Calculated properties

According to r2SCAN+rVV10, monoclinic Ag2ZrTe3 in No. 11 has a 5p orbital population per Te atom (occupied states) of 4.5 and a tellurium 5p band centre (filled states only, valence band top at zero) of -2.79 eV.